At the r²SCAN level, the (11-21) TaAu₂ surface in P6/mmm, no. 191 shows a specific surface energy of 1.80 J/m².
According to r2SCAN with independent particles and HSE06's gap, at long wavelengths, perovskite CaHfO₃ (gap: HSE06, wavelength: 257, thickness: 500) has a long-wavelength refractive index (IPA) of 1.95 and a long-wavelength birefringence in the independent-particle approximation of 0.015.